Computed values

r²SCAN predicts that Ba2EuRuO6 (C2/m) has an electron effective mass of 4.90 m_e.
r2SCAN+rVV10 gives rhombohedral SrCaTeSe (R3m, #160) an electron effective mass of 0.38 m_e.
r2SCAN+rVV10 predicts that RbNaMg2Sb2 (P4mm) has an electron effective mass of 0.22 m_e.
r²SCAN gives orthorhombic Cu₂SiSeS₂ (Imm2, #44) an electron effective mass of 0.37 m_e.
r²SCAN predicts that Ba4LaIr3O12 (C2/m) has an electron effective mass of 3.50 m_e.
r²SCAN gives monoclinic Li₃Np₂PuSe₆ (C2/m, #12) an electron effective mass of 7.30 m_e.
r²SCAN predicts that monoclinic Th(SeO₃)₂ (P2₁/c, #14) has an electron effective mass of 5.40 m_e.
r2SCAN+rVV10 gives monoclinic Cs₂MgBe₂Se₄ (C2/m, #12) an electron effective mass of 0.73 m_e.
r2SCAN+rVV10 predicts that triclinic C₁₅H₁₂F₃N₃ (P1̄, #2) has an electron effective mass of 9.10 m_e.
r2SCAN+U gives tetragonal MnF₃ (P4₂/mnm, #136) an electron effective mass of 7.20 m_e.
r²SCAN predicts that Li2O2 (P-6m2) has an electron effective mass of 0.70 m_e.
r²SCAN gives Pr2O2Te (I4/mmm) an electron effective mass of 3.20 m_e.
r²SCAN predicts that monoclinic Sr₂YNpO₆ (P2₁/c, #14) has an electron effective mass of 36.00 m_e.
r²SCAN gives orthorhombic RbMgPO₄ (Pnma, #62) an electron effective mass of 0.52 m_e.
r2SCAN+U predicts that Ba3FeO4 (R-3c) has an electron effective mass of 1.10 m_e.
r²SCAN gives monoclinic NaNb₁₃O₃₃ (C2/m, #12) an electron effective mass of 0.97 m_e.